DFT results

surface SiH3N(CH3)2 splitting into N(CH3)2 and SiH3, all adsorbed, on Co/Si-terminated CoSi(100) precovered with 1.3 iPr-amd per nm², 1.56 nm² cell, iPr-amd: N,N'-diisopropylacetamidinate
functional: r²SCAN+rVV10//rev-vdW-DF2
remark: the same calculation in rev-vdW-DF2 missed its lab check on clean surfaces' barriers; it may split as it lands; the program warned about an electronic state; only an estimate, as no saddle converged; the slab's lower magnetic state isn't used
activation barrier from the adsorbed reactant: 1.19 eV

dissociation of adsorbed Mo(CH2CHCH2)4 into adsorbed Mo(CH2CHCH2)3(CH2CHCH) and H on H-precovered Mo(110) (11.4 H atoms per nm²), 1.75 nm² cell
functional: RPBE//rev-vdW-DF2
remark: the reactant is unbound in this method, so this means little
activation barrier from the adsorbed reactant: 0.38 eV

reaction Ti(N(CH3)2)2Cl2* → Ti(N(CH3)2)2Cl* + Cl* on Si/Ti-terminated C54-TiSi2(131) (axes a < b < c)
functional: optB88-vdW//rev-vdW-DF2
remark: the same calculation in rev-vdW-DF2 missed its lab check; the saddle has no imaginary mode on a rigid slab; it probably has a faster way to split
activation barrier from the adsorbed reactant: 0.49 eV
energy of the transition state relative to the gas-phase reactant: -2.84 eV

the reaction H2O* → OH* + H* on Ir(211) precovered with 1.8 CH2CHCH2 per nm², 1.09 nm² cell
functional: rev-vdW-DF2
remark: this method missed its lab check on clean surfaces' barriers
activation barrier from the adsorbed reactant: 0.47 eV
reverse activation barrier from the separately adsorbed products: 1.21 eV
energy of the transition state less that on the clean surface, both relative to the gas: 0.01 eV

C2H2* → 2 CH* on Al-terminated NiAl(100)
functional: RPBE//rev-vdW-DF2
activation barrier from the adsorbed reactant: 1.94 eV
energy of the transition state relative to the gas-phase reactant: -0.59 eV

reaction RuCl2(CO)3* → RuCl2(CO)2* + CO* on Ru/Si-terminated CsCl-type RuSi(110) precovered with 16.5 Ru per nm², 0.97 nm² cell
functional: optB88-vdW//rev-vdW-DF2
remark: the same calculation in rev-vdW-DF2 missed its lab check on clean surfaces' barriers; the program warned about an electronic state; an adsorbed state may be short-lived; it may split as it lands; the surface itself rearranges
activation barrier from the adsorbed reactant: 0.36 eV

the reaction CO2* → CO* + O* on Al/Ru-terminated RuAl(110)
functional: r²SCAN+rVV10//rev-vdW-DF2
remark: the same calculation in rev-vdW-DF2 missed its lab check; the slab's lower magnetic state isn't used
activation barrier from the adsorbed reactant: 0.15 eV
energy of the transition state relative to the gas-phase reactant: -0.65 eV

the reaction Pt(cyclo[C(CH2)CHCHCHCH])(CH3)3* → Pt(CH3)3* + cyclo[C(CH2)CHCHCHCH]* on Pt(111)
functional: rev-vdW-DF2
remark: this method missed its lab check; an adsorbate's ring lies on the surface, and has nearly left its metal
activation barrier from the adsorbed reactant: 0.04 eV

splitting of surface-bound MoF3 into surface-bound MoF2 and one fluorine adatom on the molybdenum/silicon-terminated (110) face of tetragonal MoSi2
functional: optB88-vdW//rev-vdW-DF2
remark: the same calculation in rev-vdW-DF2 missed its lab check
activation barrier from the adsorbed reactant: 0.72 eV

the reaction C6H6* → CHCHCHCHCHCH* on Rh(100)
functional: optB88-vdW//rev-vdW-DF2
remark: the same calculation in rev-vdW-DF2 missed its lab check
activation barrier from the adsorbed reactant: 1.64 eV
energy of the transition state relative to the gas-phase reactant: -1.12 eV

reaction Al(dmap)Cl2* → AlCl2* + dmap* on Al/Cu-terminated θ-CuAl2(101), dmap: 1-dimethylamino-2-propoxide
functional: RPBE//rev-vdW-DF2
activation barrier from the adsorbed reactant: 1.31 eV
energy of the transition state relative to the gas-phase reactant: 1.02 eV

the reaction Al(EtCp)(CH3)2* → Al(CH3)2* + (EtCp)* on Al-terminated Ni2Al3(10-11)
functional: r²SCAN+rVV10//rev-vdW-DF2
remark: the same calculation in rev-vdW-DF2 missed its lab check; an adsorbate's ring lies on the surface, and has nearly left its metal
activation barrier from the adsorbed reactant: 0.02 eV

F elimination from adsorbed SiCl2F to adsorbed SiCl2 on Si-terminated ZrSi2(021) (lattice axes c < a < b)
functional: rev-vdW-DF2
remark: this method missed its lab check
activation barrier from the adsorbed reactant: 0.88 eV

the reaction Ni(PF3)* → Ni* + PF3* on Ni-terminated δ-Ni2Si(100) (axes b < a < c) precovered with 8.6 SiCl per nm², 1.05 nm² cell
functional: rev-vdW-DF2
remark: this method missed its lab check on clean surfaces' barriers; the layer rearranges into a higher form than its reference, and a lower one may exist; the layer has a lower arrangement that the search missed
activation barrier from the adsorbed reactant: 0.31 eV

reaction CoO(EtCp)* → CoO* + (EtCp)* on Co(0001)
functional: RPBE//rev-vdW-DF2
remark: the saddle has no imaginary mode on a rigid slab; the barrier may be far too high, as the path may not begin at the reactant's lowest pose
activation barrier from the adsorbed reactant: 1.68 eV

reaction Ni(CH2CHCH2)(Cp)* → Ni(CH2CCH2)(Cp)* + H* on Si-terminated NiSi2(111) precovered with 2.6 N(CH3)2 per nm², 1.15 nm² cell
functional: r²SCAN+rVV10//rev-vdW-DF2
remark: the same calculation in rev-vdW-DF2 missed its lab check on clean surfaces' barriers
activation barrier from the adsorbed reactant: 1.88 eV
energy of the transition state relative to the gas-phase reactant: 0.43 eV